## tungstenite (WS2) in P6_3/mmc, no. 194, N–Ta complex (N_S–Ta_W), 2H polytype, at the measured lattice, charge 0, Cs symmetry, local vibrational mode: the 3rd highest of 4
HSE06 results
harmonic vibrational frequency: 585 cm^-1

## adsorbate-free TiN(100), band of the Mo-O stretch of O bonded to Mo and Ti (mixed with the Ti-O stretch of O bonded to Mo and Ti; the lower in wavenumber of 2 such; one mode per cell) at the reacting site after the step MoO2Cl2 → MoO2Cl* + Cl*, supercell cross-section 1.2 nm²
r2SCAN+rVV10 results
remark: such values missed their lab check in r2SCAN+rVV10; the product may have lower forms
harmonic frequency: 704 cm^-1

## H-covered Si(001)-2×1, band of the bend of SiH bonded to two Si and Sn (mixed with the bend of SiH bonded to three Si; the higher in wavenumber of 2 such; one mode per cell) at the reacting site before the step H* + H* → H2(g) (at neighbouring atoms of two dimers in one row (Si-H and Sn-H)), 2.4 nm² cell
PBEsol results
harmonic frequency: 591 cm^-1

## OH-terminated α-cristobalite SiO2(101) with 4.9 single Si-OH groups per nm², band of the Si-O stretch of OH bonded to Si (the higher in wavenumber of 2 such; one mode per cell) at the reacting site after the step O-Hf(C5H5)2Cl* + H2O → O-Hf(C5H5)2(OH)* + HCl (earlier: HfCp2Cl2 binds at O-H and loses Cl as HCl), supercell cross-section 1.6 nm²
rev-vdW-DF2 results
remark: such values missed their lab check in r2SCAN+rVV10; the product may have lower forms
harmonic frequency: 958 cm^-1

## ordered Hf0.5Zr0.5O2 in Pc, no. 7, C–C complex (C_O–C_O), polar orthorhombic phase, Hf and Zr in alternate (001) planes, charge +4, at a 4-fold site of O, C1 symmetry, local vibrational mode: the highest of 4, shared by the defect's C and C
r2SCAN results
remark: its lab check passed, but had no case like this; the structure may be metastable in r2SCAN
harmonic vibrational frequency: 1498 cm^-1
ω_harm (both defect ¹²C → ¹³C): 1440 cm^-1

## bare Ru(0001), band of the Ru-C stretch of CH3 bonded to Al and Ru (mixed with the Al-C stretch of CH3 bonded to Al and Ru; one mode per cell) at the reacting site after the step AlMe3 → AlMe2* + Me*, 1.0 nm² cell
r2SCAN+rVV10 results
remark: such values missed their lab check in r2SCAN+rVV10; the product may have lower forms
harmonic frequency: 407 cm^-1

## a-InGaZnO4 (6.9 OH/nm²), band of the wag of CH2 bonded to C and Zn (mixed with the rock of CH3 bonded to C; one mode per cell) at the reacting site after the step O-H* + ZnEt2 → O-ZnEt* + C2H6, supercell cross-section 1.2 nm²
rev-vdW-DF2 results
remark: such values missed their lab check in r2SCAN+rVV10; one small patch, and a learned potential made the glass; the product may have lower forms
harmonic frequency: 1156 cm^-1

## cubic CaF2, O–Y complex (O_F–Y_Ca), charge 0, C3v symmetry, local vibrational mode: the highest of 2, mainly a stretch of Y-O
PBEsol at r2SCAN's lattice results
harmonic vibrational frequency: 554 cm^-1

## zinc blende GaP in F-43m, no. 216, O–O complex (O_P–O_P), charge -2, C1 symmetry, local vibrational mode: the highest of 5, mainly a stretch of Ga-O
RPBE at r2SCAN's lattice results
remark: the cell may be too small
ω_harm (64-site cell, 1 k-point): 576 cm^-1

## hydroxylated m-HfO2(-111) (2.3 terminal OH and 2.3 μ-OH per nm²), band of the bend of OH bonded to two Hf (the higher in wavenumber of 2 such; one mode per cell) at the reacting site after the step O-H* + MoF6 → O-MoF5* + HF, supercell cross-section 1.3 nm²
rev-vdW-DF2 results
remark: such values missed their lab check in r2SCAN+rVV10; other bonds also changed, which the equation doesn't show; the product may have lower forms
harmonic frequency: 1049 cm^-1

## wurtzite GaN in P63mc, Ca on Ga's site next to Si on Ga's site, charge 0, C1 symmetry, local vibrational mode: the 3rd highest of 9, mainly a stretch of N-Si
RPBE at r2SCAN's lattice results
remark: may lie within the host's longitudinal optical band
harmonic vibrational frequency: 762 cm^-1

## hexagonal La2O3, Hf–O complex (Hf_La–O_i), charge +1, at a 6-fold site of O, C1 symmetry, local vibrational mode: the only one found about its light atoms, mainly a stretch of O-O
r2SCAN results
remark: its lab check passed, but had no case like this
harmonic vibrational frequency: 914 cm^-1
harmonic LVM frequency with the defect's ¹⁶O replaced by ¹⁸O: 887 cm^-1
ω_harm (¹⁶O → ¹⁸O at an O 1.46 Å from the defect O): 889 cm^-1

## 4H-SiC in P63mc, Be on Si's site, 4H polytype, charge -2, C3v symmetry, local vibrational mode: the 3rd highest of 3, mostly of atoms other than the defect's Be, 2-fold degenerate, in a phonon gap
RPBE at r2SCAN's lattice results
remark: its lab check passed, but had no case like this
harmonic vibrational frequency: 668 cm^-1

## w-AlN, B–C complex (B_Al–C_N), charge -1, Cs symmetry, local vibrational mode: the only one, shared by the defect's B and C
r2SCAN results
remark: may lie within the host's longitudinal optical band
harmonic vibrational frequency: 928 cm^-1
harmonic vibrational wavenumber after ¹²C → ¹³C isotopic substitution of the defect's C: 915 cm^-1
harmonic wavenumber ν̃ after ¹¹B → ¹⁰B isotope substitution of the defect boron atom: 945 cm^-1

## bixbyite Y2O3, substitutional Si impurity at the Y site (Si_Y), charge +2, C1 but nearly C2 symmetry, local vibrational mode: the 3rd highest of 4
RPBE at r2SCAN's lattice results
remark: its lab check passed, but had no case like this
harmonic vibrational frequency: 731 cm^-1

## CuAu-I ordered In0.5Ga0.5As, S–vacancy complex (S_As–V_As), In and Ga in alternate (001) planes (the real alloy is mostly random), charge 0, C1 symmetry, local vibrational mode: the only one
HSE06 at r2SCAN's lattice results
remark: may lie within the host's longitudinal optical band
ω_harm (64-site cell, 1 k-point): 278 cm^-1

## clean Co(0001), band of the C-C stretch of CH bonded to two C (the 2nd highest in wavenumber of 4 such; one mode per cell) at the reacting site after the step aniline → NHPh* + H* (aniline dissociates at a bond to H), supercell cross-section 0.8 nm²
r2SCAN+rVV10 results
remark: such values missed their lab check in r2SCAN+rVV10; the product may have lower forms
harmonic frequency: 1355 cm^-1
harmonic frequency with H replaced by D: 1349 cm^-1

## clean Ir(111), band of the antisymmetric C-H stretch of CH3 bonded to C (mixed with the symmetric C-H stretch of CH2 bonded to C and Ir; 2 modes per cell) at the reacting site before the step Et* + H* → C2H6 (earlier: C2H6 dissociates at a bond to H), supercell cross-section 1.0 nm²
rev-vdW-DF2 results
remark: such values missed their lab check in r2SCAN+rVV10
intensity-weighted band center in the harmonic approximation: 2944 cm^-1

## α-Al2O3 in R-3c, no. 167, C–C complex (C_Al–C_Al), charge +4, Ci symmetry, local vibrational mode: the highest of 6, shared by the defect's C and C
RPBE at r2SCAN's lattice results
remark: its lab check passed, but had no case like this
harmonic vibrational frequency: 1470 cm^-1

## zinc-blende AlAs in F-43m, Be on Al's site next to a vacancy of As, charge +2, C3v symmetry, further mode above the host's phonon bands: the only one, largest on an Al with 3 As as neighbours
r2SCAN results
harmonic vibrational frequency: 418 cm^-1

## rutile SnO2 in P42/mnm, N on O's site next to Zn on Sn's site, charge +3, C1 symmetry, local vibrational mode: the highest of 3
RPBE at r2SCAN's lattice results
remark: its lab check passed, but had no case like this
harmonic vibrational frequency: 1223 cm^-1

## hydroxylated m-ZrO2(-111) with 4.5 bridging OH/nm², band of the O-H stretch of weakly hydrogen-bonded OH bonded to Zr (one mode per cell) at the reacting site after the step O-HfCl3* + H2O → O-HfCl2(OH)* + HCl (earlier: HfCl4 binds at O-H and loses Cl as HCl), supercell cross-section 1.3 nm²
PBEsol results
remark: such values missed their lab check in r2SCAN+rVV10; the product may have lower forms
harmonic frequency: 3626 cm^-1

## bare Mo(110), band of the bend of SiH bonded to four Mo (the higher in wavenumber of 2 such; one mode per cell) at the reacting site after the step SiH2Cl* → SiH2* + Cl* (earlier: SiH2Cl2 dissociates at its bond to Cl), 1.1 nm² cell
rev-vdW-DF2 results
remark: such values missed their lab check in r2SCAN+rVV10; the product may have lower forms
harmonic frequency: 566 cm^-1

## OH/NH-terminated β-Si3N4(0001) (6.0 OH nm⁻², 6.0 NH nm⁻²), gain peak (mostly the antisymmetric C-H stretch of CH3 bonded to Si) in the infrared difference spectrum (after less before, reacting groups only, field normal to the surface, 20 cm-1 line width) of the step O-H* + SiMe3(NMe2) → O-SiMe3* + HNMe2, supercell cross-section 1.5 nm²
r2SCAN+rVV10 results
remark: such values missed their lab check in r2SCAN+rVV10; the product may have lower forms
harmonic frequency: 3087 cm^-1

## zinc blende Si0.5Ge0.5, Sn–F complex (Sn_Ge–F_i), an ordered alloy, charge +1, C1 but nearly Cs symmetry, local vibrational mode: the highest of 5 found about its light atoms, mainly a stretch of Si-F
r2SCAN results
remark: the defect has a further local mode, which wasn't calculated
harmonic vibrational frequency: 695 cm^-1
ω_harm (64-site cell, 1 k-point): 694 cm^-1
harmonic vibrational frequency with silicon-30 substituted for silicon-28 at a site 1.68 Å from the defect's fluorine atom: 687 cm^-1

## clean Rh(111), band of the up-and-down vibration of H bonded to three Rh (mixed with the in-plane vibration of H bonded to three Rh; 3 modes per cell) at the reacting site before the step SiH3* → SiH2* + H* (earlier: SiH4 dissociates at its bond to H), supercell cross-section 1.0 nm²
r2SCAN+rVV10 results
remark: such values missed their lab check in r2SCAN+rVV10; two H had left the Si atom beforehand, which the equation doesn't show
intensity-weighted band center in the harmonic approximation: 1231 cm^-1
harmonic frequency with H replaced by D: 874 cm^-1

## clean W(110), band of the skeletal bend at N bonded to two C and two W (mixed with the skeletal bend at W bonded to N and 10 W; the 3rd highest in wavenumber of 3 such; one mode per cell) at the reacting site after the step SiMe3(NMe2) → SiMe3* + NMe2*, supercell cross-section 1.1 nm²
PBEsol results
remark: such values missed their lab check in r2SCAN+rVV10; the product may have lower forms
harmonic frequency: 315 cm^-1

## otherwise H-terminated Ge(110), band of the antisymmetric B-H stretch of BH2 bonded to Ge (one mode per cell) at the reacting site after the step BH3(g) → BH2* + H* (at two bonded surface atoms (bare Ge and bare Ge)), supercell cross-section 1.4 nm²
r2SCAN+rVV10 results
remark: the product may have lower forms
harmonic frequency: 2677 cm^-1
anharmonic wavenumber estimated from a Morse potential: 2577 cm^-1
harmonic frequency with H replaced by D: 2003 cm^-1